Calculated properties

We ran BLYP+D3 on Sr4SeTe3 in Cmmm ([100] axis strained by +2.4%, remaining dimensions unchanged) (remark: doubtful) and found that its conduction-band effective mass is 0.34 mₑ.

We ran WC on MgSn2Sb2 in Cmc2_1 (remark: doubtful: it includes the strain energy of another functional's geometry) and found that its formation enthalpy is -0.08 eV atom⁻¹.

When PtGe2O4 in P2_1/c is calculated with r²SCAN+rVV10, the conduction-band effective mass is 0.43 mₑ.

We ran BEEF-vdW on Ti6MnCo in Cmmm and found that its electronic DOS in a window of about ±0.4 eV centered on the Fermi energy is 1.285 states/eV per atom.